First-principles data

ωB97M-V/SMD//B3LYP-D4 predicts that the first intermediate in the aqueous cleavage of the Ta-O bond of TaO(OH)2-OTaO(OH)2 (a cluster model of Ta2O5) by H3PO4 (no further explicit waters, etchant at 1 mol/L, a path on which the metal first binds the new group; at this point: with the bond whole and a new group other than water on the metal) has a Ta-O Wiberg bond order (bond to the leaving group) of 0.80, an intrinsic atomic orbital charge on the central Ta of 1.97 e and an intrinsic atomic orbital charge on the leaving O of -0.81 e.